DFT results

Formula  Space group  Functional  Result
Bi3IrO7  P-1  HSE06 hybrid DFT  largest sphere-integrated Ir moment magnitude 0.77 Bohr magnetons; largest sphere-integrated O moment magnitude 0.19 Bohr magnetons
Ta2MoSeS5  Cm  HSE06 hybrid DFT  largest sphere-integrated Mo moment magnitude 0.59 Bohr magnetons
Ra2La2Fe4O11  Cmmm  HSE06 hybrid DFT  largest sphere-integrated Fe moment magnitude 3.90 Bohr magnetons
CsPbCrF6  Imma  HSE06 hybrid DFT  largest sphere-integrated Cr moment magnitude 2.42 Bohr magnetons
KCe2S4  Fd-3m  HSE06 hybrid DFT  largest sphere-integrated Ce moment magnitude 0.96 Bohr magnetons
cobalt hureaulite (Co5(HPO4)2(PO4)2·4H2O)  -  HSE06 hybrid DFT  largest sphere-integrated Co moment magnitude 2.65 Bohr magnetons
RbAg5Cl8  P-1  HSE06 hybrid DFT  largest sphere-integrated Ag moment magnitude 0.28 Bohr magnetons; largest sphere-integrated Cl moment magnitude 0.12 Bohr magnetons
Cu2Mn2O7  Fdd2  HSE06 hybrid DFT  largest sphere-integrated Mn moment magnitude 1.58 Bohr magnetons; largest sphere-integrated Cu moment magnitude 0.73 Bohr magnetons; largest sphere-integrated O moment magnitude 0.12 Bohr magnetons